DFT results

We ran DFT-r2SCAN on neutral interstitial H in Rb2CoNi2S4 (Fmmm, no. 69) (36-site supercell) and found that its net μ_spin per cell is 3 μ_B and its maximum spin magnetic moment on a single atom is 1.071 μ_B.

When a Sc atom occupying a Pt lattice site in half-Heusler TiPtGe (F-43m, no. 216) (1-in-8 replacement) is calculated with DFT (LDA), the net μ_spin per cell is 2.999 μ_B and the maximum spin magnetic moment on a single atom is 0.589 μ_B.

When a Pb atom occupying a Zn lattice site in ZnSnSb2 (I-42d, no. 122) (1-in-10 replacement) is calculated with TPSSh (remark: doubtful), the net μ_spin per cell is 0.000 μ_B.

We ran WC on neutral Ga on the P site in GaAl4P4As (I-4, no. 82) (40-site supercell) and found that its net μ_spin per cell is 2 μ_B and its maximum spin magnetic moment on a single atom is 0.243 μ_B.

When a neutral Sr interstitial in SrMnTeO6 (P312) (27-atom cell) is calculated with LDA+U, the net μ_spin per cell is 11 μ_B and the maximum spin magnetic moment on a single atom is 3.787 μ_B.

We ran rVV10 on neutral Mo on the Te site (site 2 of 5) in WMo3Se3Te5 (P1, no. 1) (24-site supercell) (remark: doubtful: it relaxed to a cell whose proportions differ from the given one's by over 8%) and found that its net μ_spin per cell is 2 μ_B and its maximum spin magnetic moment on a single atom is 1.176 μ_B.

We ran DFT-r2SCAN on Ta substituting for In in Ni3In (P63/mmc) (1 in 6) (remark: doubtful) and found that its net μ_spin per cell is 1.869 μ_B.

We ran DFT-PBEsol on a Sc atom occupying a Nd lattice site in NdP (Fm-3m, no. 225) (1-in-16 replacement) (remark: doubtful) and found that its net μ_spin per cell is 44.78 μ_B and its maximum spin magnetic moment on a single atom is 3.008 μ_B.

We ran MGGAC on a Cu atom occupying an Al lattice site (6-fold site) in sillimanite (Al2SiO5) (Pnma, no. 62) (1-in-8 replacement) and found that its net μ_spin per cell is 2.004 μ_B and its maximum spin magnetic moment on a single atom is 1.124 μ_B.

We ran DFT-HSE06 on a neutral Mo vacancy in MoCuAl2 (P4/mmm) (32-atom cell) (remark: doubtful) and found that its net μ_spin per cell is 3.808 μ_B.

We ran r²SCAN+D3(BJ)-ATM on Au substituting for Zn in ilmenite-type ZnTiO3 (R-3) (1 in 8) and found that its net μ_spin per cell is 1 μ_B and its maximum spin magnetic moment on a single atom is 0.494 μ_B.

We ran vdW-DF-C09 on a neutral Hf vacancy in HfZrO4 (I41md) (48-atom cell) and found that its net μ_spin per cell is 4 μ_B and its maximum spin magnetic moment on a single atom is 0.695 μ_B.

We ran DFT (LDA) on a Zn atom occupying an Au lattice site in Sc3CoAu2 (P4/mmm, no. 123) (dopant: Zn, 25%) (remark: doubtful) and found that its net μ_spin per cell is 0.000 μ_B.

We ran TASK on Cd substituting for Ga (site 2 of 3) in Ga3Al3AsSb5 (P3m1) (1 in 12) (remark: doubtful: the moment doesn't fit the electron count, so bands are partly filled on this k-mesh) and found that its net μ_spin per cell is 0.555 μ_B and its maximum spin magnetic moment on a single atom is 0.071 μ_B.

When neutral Sr on the Tl site (site 2 of 2) in BaSrTl2I6 (R3, no. 146) (30-site supercell) is calculated with WC, the net μ_spin per cell is 1 μ_B and the maximum spin magnetic moment on a single atom is 0.105 μ_B.

When a neutral In vacancy in Sc3In3Al2N8 (P3m1, no. 156) (32-site supercell) is calculated with DFT-PBEsol, the net μ_spin per cell is 1 μ_B and the maximum spin magnetic moment on a single atom is 0.580 μ_B.

We ran r²SCAN+rVV10 on P substituting for O (site 1 of 4) in Sr2GeO4 (P21/c) (1 in 16) and found that its net μ_spin per cell is 1 μ_B and its maximum spin magnetic moment on a single atom is 0.393 μ_B.

We ran DFT-r2SCAN on a Cu atom occupying a Mg lattice site in BaMgF4 (Cmcm, no. 63) (1-in-4 replacement) and found that its net μ_spin per cell is 1 μ_B and its maximum spin magnetic moment on a single atom is 0.789 μ_B.

We ran AM05 on a Pt atom occupying a Si lattice site (site 4 of 5) in 15R-SiC (R3m, no. 160) (1-in-35 replacement) (remark: doubtful: the moment doesn't fit the electron count, so bands are partly filled on this k-mesh) and found that its net μ_spin per cell is 1.567 μ_B and its maximum spin magnetic moment on a single atom is 0.462 μ_B.

When a neutral La vacancy in LaYO3 (P-6m2) (30-atom cell) is calculated with DFT-r2SCAN, the net μ_spin per cell is 3 μ_B and the maximum spin magnetic moment on a single atom is 0.260 μ_B.

We ran r²SCAN+D3(BJ) on a S atom occupying a Cl lattice site (site 2 of 2) in Rb4AuICl2 (P2/m, no. 10) (1-in-8 replacement) and found that its net μ_spin per cell is 1 μ_B and its maximum spin magnetic moment on a single atom is 0.879 μ_B.

We ran optPBE-vdW on a neutral Na vacancy (10-fold site) in Na4CdAs2 (R-3m) (28-atom cell) (remark: doubtful) and found that its net μ_spin per cell is 0.072 μ_B and its maximum spin magnetic moment on a single atom is 0.006 μ_B.

When a neutral V vacancy in VTaO4 (C2/m) (36-atom cell) is calculated with r²SCAN+D3(BJ)-ATM, the net μ_spin per cell is 7 μ_B and the maximum spin magnetic moment on a single atom is 1.541 μ_B.

When a neutral Ga vacancy in Mn6FeGaN2 (Fm-3m, no. 225) (40-site supercell) is calculated with HSE12, the net μ_spin per cell is 102.6 μ_B and the maximum spin magnetic moment on a single atom is 3.620 μ_B.